Calculated properties

* SiO2 on Si(110), interstitial H (charge +1; 7.6 Å into the Si from the interface; nearest its centre are H at 0.0 Å, Si at 1.6 Å and Si at 1.6 Å) in a stack: PBEsol on HSE06 geometries (remark: atoms' shifts narrowly missed their lab check; one small model of the interface) defect-induced Si 2p core-level binding energy shift (initial-state approximation, mean of 3 atoms at 4.0 Å from the defect centre) 0.29 eV, defect-induced Si 2p core-level binding-energy shift without final-state effects, for an individual atom 4.1 Å from the defect centre 0.29 eV